At the HSE06+D3(BJ) level, monoclinic BiIn₂SbTe₆ (#8) shows a theoretical widest gap near the Fermi level of 0.402 eV and a theoretical gap between filled and empty levels of 0.402 eV.
At the PBEsol+D3 level, InSbO3 (R-3) (remark: doubtful: it includes the strain energy of another functional's geometry) shows a formation energy of -1.40 eV per atom.
At the DFT (PBEsol) level, hexagonal Cu₃Al (#194) shows a volume of 12.0 Å³ per atom.
According to SevenNet-l3i5 (machine-learned potential), CsZn2BO3Cl2 (R32) has an elastic constant C44 of 5.92 GPa, a Poisson's ratio (Hill average) of 0.295, a longitudinal speed of sound in a polycrystal of 3.578 km/s, a transverse speed of sound in a polycrystal of 1.928 km/s and an elastic Debye temperature of 221.4 K.
According to DFT (PBEsol), the Se_{Te} defect in monoclinic CsAlTe₂ (#15) (1 in 24) has a substitution energy of -0.67 eV.
At the mBEEF level, a (010) slab of monoclinic SrLaAgSe₃ (#11) (8.5 Å film) shows a theoretical band gap of 2.17 eV.
According to DFT (PBEsol), monoclinic Ti₈Co₃Ni (#12) (remark: doubtful: it relaxed to a cell whose proportions differ from the given one's by over 8%) has a density of states within about 0.4 eV of the Fermi level of 0.982 states/eV per atom, a spin polarisation near the Fermi level of -0.05 %, a highest zone-centre vibration of the computed cell of 329.6 cm⁻¹, a largest spin moment on one atom of 0.166 μB and an energy of mixing from Ti2Co and Ti2Ni in the I4/mmm structure of 0.676 meV/atom.
According to hybrid DFT (HSE06), a (11-20) film of Ba2Pt (about 9 Å thick, with Co for the outermost Pt) has a theoretical band gap of 0.00 eV.